DFT results

Nb0.5Ta0.34Zr0.16Ox glass was studied in r2SCAN (remark: a learned potential made the glass), where its zero-frequency dielectric constant equals 23.3.